{"formula": "Dy2Ru2O7", "sg": "Fd-3m", "case": "99Ru Mössbauer spectrum", "xc": "r²SCAN", "ruthenium isomer shift referenced to metallic ruthenium [mm/s]": -0.25, "electric quadrupole interaction parameter eQV_zz for ruthenium [mm/s]": -1.21, "electric field gradient Vzz at Ru [×10²¹ V/m²]": -15.6, "quadrupole asymmetry parameter for ruthenium": 0.04}
{"formula": "AgRuTeO6", "sg": "P-31c", "case": "99Ru Mössbauer resonance", "xc": "r²SCAN", "ruthenium isomer shift referenced to metallic ruthenium [mm/s]": -0.02, "electric quadrupole interaction parameter eQV_zz for ruthenium [mm/s]": 0.28, "electric field gradient Vzz at Ru [×10²¹ V/m²]": 3.60, "quadrupole asymmetry parameter for ruthenium": 0.07}
{"formula": "La2Ru", "sg": "P42/mnm", "case": "99Ru Mössbauer resonance", "xc": "r²SCAN", "ruthenium isomer shift referenced to metallic ruthenium [mm/s]": 0.33, "electric quadrupole interaction parameter eQV_zz for ruthenium [mm/s]": -0.17, "electric field gradient Vzz at Ru [×10²¹ V/m²]": -2.16, "quadrupole asymmetry parameter for ruthenium": 0.51}
{"formula": "URu3B2", "sg": "P6/mmm", "case": "99Ru Mössbauer resonance", "xc": "r²SCAN", "ruthenium isomer shift referenced to metallic ruthenium [mm/s]": -0.14, "electric quadrupole interaction parameter eQV_zz for ruthenium [mm/s]": -0.47, "electric field gradient Vzz at Ru [×10²¹ V/m²]": -6.09, "quadrupole asymmetry parameter for ruthenium": 0.96}
{"formula": "TaMnCoRu", "sg": "F-43m", "case": "99Ru Mössbauer resonance", "xc": "r²SCAN", "ruthenium isomer shift referenced to metallic ruthenium [mm/s]": 0.04, "electric quadrupole interaction parameter eQV_zz for ruthenium [mm/s]": 0.00}
{"formula": "La3RuAg2", "sg": "P2/m", "case": "99Ru Mössbauer resonance", "xc": "r²SCAN", "ruthenium isomer shift referenced to metallic ruthenium [mm/s]": 0.08, "electric quadrupole interaction parameter eQV_zz for ruthenium [mm/s]": -0.23, "electric field gradient Vzz at Ru [×10²¹ V/m²]": -2.96, "quadrupole asymmetry parameter for ruthenium": 0.44}
{"formula": "ScTaCoRu", "sg": "P4mm", "case": "99Ru Mössbauer resonance", "xc": "r²SCAN", "ruthenium isomer shift referenced to metallic ruthenium [mm/s]": 0.01, "electric quadrupole interaction parameter eQV_zz for ruthenium [mm/s]": 0.13, "electric field gradient Vzz at Ru [×10²¹ V/m²]": 1.62, "quadrupole asymmetry parameter for ruthenium": 0.00}
{"formula": "RuPtSb6", "sg": "C2/m", "case": "99Ru Mössbauer resonance", "xc": "r2SCAN+rVV10", "ruthenium isomer shift referenced to metallic ruthenium [mm/s]": -0.47, "electric quadrupole interaction parameter eQV_zz for ruthenium [mm/s]": -0.14, "electric field gradient Vzz at Ru [×10²¹ V/m²]": -1.75, "quadrupole asymmetry parameter for ruthenium": 0.26}